Computed values

Crystal & Case & Theory & Remark & Activation barrier (from the adsorbed state) [eV] & Transition-state energy (relative to the separated reactants) [eV] & Reverse barrier (from the adsorbed products) [eV] & Overall barrier (largest rise from any state to a later one, desorption included) [eV] \\
\hline
α-cristobalite SiO$_2$(101) at a hydroxyl coverage of 4.9 nm⁻² (one OH per silanol Si) & reaction O-Ta(NMe2)4* + H2S → O-Ta(NMe2)3(SH)* + HNMe2 (co-reactant's ligand exchange; following O-H* + Ta(NMe2)5 → O-Ta(NMe2)4* + HNMe2; the grafted Ta is bonded to one O of the surface), periodic cell with a 1.63 nm² cross section & r2SCAN+rVV10 & this method missed its lab check on barriers; a lower path may exist & 0.09 & -0.34 & 0.97 & 0.84 \\